Simulation summary

According to HSE06, Si2N2O (Cmc21) (+2.4% shear strain between [100] and [010]) has an electron effective mass m* of 0.46 mₑ.